Computed values

- dissociation of adsorbed CH3N(CH3)CH2CHN(CH3)CH3 into adsorbed CH3N(CH3)CH2CHN(CH2)CH3 and H on the Al/Co-terminated CoAl(110) surface: harmonic transition-state theory on rev-vdW-DF2 (remark: this method missed its lab check on barriers) log10(k1/s⁻¹), forward step, T = 200 °C 9.4, log10(k1/s⁻¹), forward step, T = 300 °C 10.1, log10(k1/s⁻¹), forward step, T = 400 °C 10.6, common logarithm of the rate constant of the back reaction in s⁻¹ per site, at 300 °C and unit coverages 4.6
- splitting of chemisorbed CH3CN into adsorbed CH2CN and a hydrogen adatom on Si-terminated CoSi2(111): harmonic transition-state theory on RPBE//rev-vdW-DF2 log10(k1/s⁻¹), forward step, T = 200 °C -2.5, log10(k1/s⁻¹), forward step, T = 300 °C 0.2, log10(k1/s⁻¹), forward step, T = 400 °C 2.1, common logarithm of the rate constant of the back reaction in s⁻¹ per site, at 300 °C and unit coverages 4.4, log10 of the fraction of gas-phase collisions with the surface that lead to reaction at 300 °C -14.0
- transfer of one H atom from adsorbed cyclo[C(CH2CH3)(SiH3)CHCHCHCH] to the surface, giving cyclo[C(CH2CH3)(SiH2)CHCHCHCH]*, on the silicon-terminated (111) facet of NiSi2: harmonic transition-state theory on optB88-vdW//rev-vdW-DF2 (remark: the same calculation in rev-vdW-DF2 missed its lab check on barriers) log10(k1/s⁻¹), forward step, T = 200 °C 2.4, log10(k1/s⁻¹), forward step, T = 300 °C 4.5, log10(k1/s⁻¹), forward step, T = 400 °C 6.0, common logarithm of the rate constant of the back reaction in s⁻¹ per site, at 300 °C and unit coverages -0.6, log10 of the fraction of gas-phase collisions with the surface that lead to reaction at 300 °C -6.0
- dissociation of adsorbed CH3CHCHC into adsorbed CH2CHCHC and H on the N/Ti-terminated TiN(100) surface: harmonic transition-state theory on optB88-vdW//rev-vdW-DF2 (remark: the same calculation in rev-vdW-DF2 missed its lab check on barriers) log10(k1/s⁻¹), forward step, T = 200 °C 0.0, log10(k1/s⁻¹), forward step, T = 300 °C 2.2, log10(k1/s⁻¹), forward step, T = 400 °C 3.7, common logarithm of the rate constant of the back reaction in s⁻¹ per site, at 300 °C and unit coverages 6.4